Simulation summary

Task: estimate the SevenNet-l3i5 (machine-learned potential) result for Nb2CrMnP2 (space group Pmn21) (sheared by +4.5% between the [100] and [010] axes).
Answer: energy relative to the unstrained cell 10.63 meV/atom and shear stress 5.558 GPa

Q: What does rSCAN give for an atomically thin sheet of GaSbSe2Te (biaxial in-plane strain ε = +4.5%)?
A: The energy relative to the unstrained cell is 31.61 meV/atom and the mean in-plane stress, positive in tension is 3.722 N/m.

Q: What does DFT (PBEsol) give for Ti2WNiSi4 (space group Pm) (biaxially strained by +2.4% in the (001) plane, cell otherwise fixed) (remark: doubtful)?
A: The energy relative to the unstrained cell is 19.28 meV/atom.

Task: estimate the rigid-ion Morse (force field) result for Mg2ZrO4 (space group Imma) (+3% [010] uniaxial strain).
Answer: energy relative to the unstrained cell 7.339 meV/atom and uniaxial stress, positive in tension 6.532 GPa

Task: estimate the revPBE result for In3PSb2 (space group Imm2) (under uniaxial strain of +1.5% in the [100] direction, other dimensions fixed).
Answer: energy relative to the unstrained cell 1.221 meV/atom and uniaxial stress, positive in tension 1.067 GPa

Task: estimate the GFN1-xTB (tight binding) result for SiSn (space group P3m1) (-1% biaxial strain in the (11-20) plane).
Answer: energy relative to the unstrained cell 1.503 meV/atom and mean in-plane stress, positive in tension -0.891 GPa

Task: estimate the DFT (PBEsol) result for ordered Sr0.25Ca0.75F2 (space group Pm-3m) (+3% [111] uniaxial strain).
Answer: energy relative to the unstrained cell 2.777 meV/atom and uniaxial stress, positive in tension 2.310 GPa

Q: What does MACE-MPA-0 (machine-learned potential) give for Ga2AlAs3 (space group Cm) (under uniaxial strain of -1.5% in the [100] direction, other dimensions fixed)?
A: The energy relative to the unstrained cell is 2.149 meV/atom and the uniaxial stress, positive in tension is -1.972 GPa.

Task: estimate the MACE-MPA-0 (machine-learned potential) result for Fe4RhCo3 (space group P4/mmm) (biaxially strained by -3.6% in the (001) plane, cell otherwise fixed).
Answer: energy relative to the unstrained cell 47.27 meV/atom and mean in-plane stress, positive in tension -18.07 GPa

Q: What does MACE-MPA-0 (machine-learned potential) give for cadmium indium selenide (space group I-42m) (+1.2% isotropic strain within the (001) plane)?
A: The energy relative to the unstrained cell is 1.076 meV/atom and the mean in-plane stress, positive in tension is 0.467 GPa.

Q: What does PET-OMAD-S+D3(BJ) (machine-learned potential) give for BiSbSeTe2 (space group Pm) (sheared by +4.5% between the [010] and [100] axes)?
A: The energy relative to the unstrained cell is 4.239 meV/atom and the shear stress is 1.036 GPa.

Q: What does MACE-MPA-0 (machine-learned potential) give for Co2PtNiSi4 (space group Pm) (-3% biaxial strain in the (001) plane, other dimensions held)?
A: The energy relative to the unstrained cell is 33.73 meV/atom and the mean in-plane stress, positive in tension is -15.49 GPa.

Q: What does PBE+D3(BJ) give for Se3Cl2 (space group P21/c) (-2.4% uniaxial strain along [100])?
A: The energy relative to the unstrained cell is 1.180 meV/atom and the uniaxial stress, positive in tension is -0.604 GPa.

Task: estimate the DFT (PBE) result for KBiHf2O6 (space group Pmm2) (-1.5% uniaxial strain along [010]).
Answer: energy relative to the unstrained cell 2.203 meV/atom and uniaxial stress, positive in tension -3.159 GPa

Task: estimate the SevenNet-0 (machine-learned potential) result for MnMoCN (space group P-6m2) (sheared by +3.38% between the [0001] and [1-100] axes).
Answer: energy relative to the unstrained cell -1.575 meV/atom and shear stress 0.073 GPa

Q: What does PET-OMat-S+D3(BJ) (machine-learned potential) give for Hf3Zr2S10 (space group C2/m) (-1% uniaxial strain along [010])?
A: The energy relative to the unstrained cell is 0.870 meV/atom and the uniaxial stress, positive in tension is -1.285 GPa.

Task: estimate the MACE-MPA-0 (machine-learned potential) result for Fe12Pt3Pd (space group I4/mmm) (+2% [001] uniaxial strain).
Answer: energy relative to the unstrained cell 0.925 meV/atom and uniaxial stress, positive in tension 1.319 GPa

Task: estimate the PET-OMat-S (machine-learned potential) result for NaAgClBr (space group R3m) (+1.5% isotropic strain within the (0001) plane).
Answer: energy relative to the unstrained cell 1.373 meV/atom and mean in-plane stress, positive in tension 0.588 GPa

Task: estimate the MACE-MPA-0 (machine-learned potential) result for magnesium germanium nitride (space group P3m1) (under uniaxial strain of +3% in the [0001] direction, other dimensions fixed).
Answer: energy relative to the unstrained cell 9.028 meV/atom and uniaxial stress, positive in tension 7.561 GPa

Q: What does DFT (PBE) give for Cd3Ga2SnO8 (space group Cm) (-1% biaxial strain in the (100) plane)?
A: The energy relative to the unstrained cell is 1.721 meV/atom and the mean in-plane stress, positive in tension is -1.918 GPa.

Task: estimate the DFT (LDA) result for Pb2AlNbO6 (space group Pmm2) (biaxially strained by +1.5% in the (001) plane, cell otherwise fixed) (remark: doubtful).
Answer: energy relative to the unstrained cell 6.596 meV/atom

Task: estimate the DFT (PBEsol) result for titanium dioxide (space group P3221) (biaxially strained by +1.6% in the (0001) plane, cell otherwise fixed).
Answer: energy relative to the unstrained cell 4.388 meV/atom and mean in-plane stress, positive in tension 2.522 GPa

Task: estimate the SevenNet-0 (machine-learned potential) result for RbNaHI (space group P4mm) (+2% [001] uniaxial strain).
Answer: energy relative to the unstrained cell 0.777 meV/atom and uniaxial stress, positive in tension 0.341 GPa

Q: What does DFT (LDA) give for 1T-hafnium diselenide (space group P-3m1) (-0.5% isotropic strain within the (0001) plane)?
A: The energy relative to the unstrained cell is 0.809 meV/atom and the mean in-plane stress, positive in tension is -0.715 GPa.

Q: What does MACE-MPA-0 (machine-learned potential) give for TiBiFe2O6 (space group R3) (-1% isotropic strain within the (0001) plane)?
A: The energy relative to the unstrained cell is 1.520 meV/atom and the mean in-plane stress, positive in tension is -1.941 GPa.

Task: estimate the PET-OMAD-S (machine-learned potential) result for CuInW2O8 (space group C2/c) (+1.2% isotropic strain within the (100) plane).
Answer: energy relative to the unstrained cell 2.038 meV/atom and mean in-plane stress, positive in tension 2.317 GPa

Q: What does SevenNet-0 (machine-learned potential) give for MgY2Ge2 (space group P4/mbm) (-1.5% biaxial strain in the (100) plane)?
A: The energy relative to the unstrained cell is 3.072 meV/atom and the mean in-plane stress, positive in tension is -1.454 GPa.

Task: estimate the DFT (PBEsol) result for antimony trioxide (space group Pccn) (+3% isotropic strain within the (001) plane) (remark: doubtful).
Answer: energy relative to the unstrained cell 6.092 meV/atom

Task: estimate the MACE-MPA-0 (machine-learned potential) result for CaZrO3 (space group Cm) (-2.4% biaxial strain in the (010) plane, other dimensions held).
Answer: energy relative to the unstrained cell 13.86 meV/atom and mean in-plane stress, positive in tension -7.464 GPa

Q: What does DFT (PBEsol) give for ordered Sn0.25Si0.75C (space group P3m1) (+1% isotropic strain within the (0001) plane)?
A: The energy relative to the unstrained cell is 3.391 meV/atom and the mean in-plane stress, positive in tension is 4.666 GPa.

Q: What does SevenNet-l3i5 (machine-learned potential) give for an atomically thin sheet of PbFI (biaxial in-plane strain ε = +1.5%)?
A: The energy relative to the unstrained cell is 1.932 meV/atom and the mean in-plane stress, positive in tension is 0.670 N/m.

Task: estimate the SevenNet-l3i5 (machine-learned potential) result for Zr3Si3N8 (space group R3) (+0.8% uniaxial strain along [0001]).
Answer: energy relative to the unstrained cell 0.702 meV/atom and uniaxial stress, positive in tension 2.340 GPa